Calculated properties

With GGA-PBEsol, we obtain for a single Ru adatom on 1 ML pseudomorphic Ni/Cu(100) (remark: the adatom is metastable, as it's lower once it enters or rearranges the surface; the added element's arrangement is assumed) a d$_{min}$(adatom–Ni) at the lowest-energy adsorption site of 2.31 angstrom, a z$_{ad}$ − z$_{top}$(clean) at the lowest-energy site of 1.31 angstrom, a Bader charge at the preferred adsorption site of -0.05 e and a magnitude of the adatom's Hirshfeld magnetic moment (spin only) at the lowest-energy site of 1.64 μ_B.
Calculations on a single Ni adatom at an A step (with a square microfacet) of Ni(111) with RPBE yield a d(Ni)_min at the bottom of the step of 2.36 angstrom, a Bader charge at the step's foot of 0.03 e and an absolute Hirshfeld spin moment at the foot of the step of 0.86 μ_B.
Calculations on a single Ni adatom on a monolayer of Ni adopting the in-plane lattice of Co(0001) with RPBE (remark: the added element's arrangement is assumed) yield a shortest distance to an Ni atom at the transition state of the lowest-barrier hop of 2.29 angstrom, a saddle-point height over the outermost atom of the clean surface, lowest-energy hopping path of 1.82 angstrom, a q$_{Bader}$(TS), lowest-barrier hop of 0.04 e and a magnitude of the adatom's Hirshfeld spin moment at the transition state of the lowest-barrier hop of 0.85 μ_B.
With GGA-PBEsol, we obtain for a single Cu adatom on one layer of pseudomorphic Ni on Ru(0001) (remark: the added element's arrangement is assumed) a d$_{min}$(adatom–Ni) at the lowest-energy adsorption site of 2.34 angstrom, a z$_{ad}$ − z$_{top}$(clean) at the lowest-energy site of 1.70 angstrom, a Bader charge at the preferred adsorption site of 0.00 e, a magnitude of the adatom's Hirshfeld magnetic moment (spin only) at the lowest-energy site of 0.00 μ_B and a hcp versus fcc hollow energy difference, hcp minus fcc of 0.001 eV.
Calculations on Al/NiAl(110) (single adatom, bare surface) with r2SCAN+rVV10 yield a shortest distance to an Ni atom at the transition state of the lowest-barrier hop of 2.26 angstrom, a saddle-point height over the outermost atom of the clean surface, lowest-energy hopping path of 2.11 angstrom, a q$_{Bader}$(TS), lowest-barrier hop of 0.72 e and a magnitude of the adatom's Hirshfeld spin moment at the transition state of the lowest-barrier hop of 0.00 μ_B.